| crystal | case | functional | remark | free energy of the pre-reaction complex with respect to the isolated reactants at 25 °C [kJ/mol] | Gibbs energy of the first intermediate relative to the separated reactants (with the bond broken and a new group on the center, 25 °C) [kJ/mol] | Gibbs free energy of the second intermediate (bond cleaved, new group on the central atom) relative to the separated reactants at 25 °C [kJ/mol] | TS3 free energy referenced to the free reactants (H transfer, 25 °C) [kJ/mol] | G(product complex) − G(separated reactants) at 25 °C [kJ/mol] |
|---|---|---|---|---|---|---|---|---|
| cleavage of the Ge–Si bond by aqueous F⁻ in the GeH3-SiH3 cluster model of SiGe | with 3 extra water molecules treated explicitly, 1 mol L⁻¹ etchant, direct pathway involving no adduct | LC-ωPBE-D3(BJ)/SMD//B3LYP-D4 | this method missed its lab check | 34.1 | 180.2 | 173.8 | 177.6 | 49.6 |